First-principles data

When an O atom (bonded to 2 Ga and 1 Zn; 3.04 Å from the defect) at interstitial H (charge +1; as a hydroxyl; nearest metals Ga at 2.3 Å, Ga at 2.4 Å, In at 2.6 Å, Ga at 3.0 Å and Ga at 3.0 Å) in amorphous InGaZnO4 (cooled at 3 K/ps) is calculated with LAK on r2SCAN geometries (remark: such values missed their lab check; a learned potential made the glass), the quadrupole coupling C_Q of ¹⁷O is 4.97 MHz.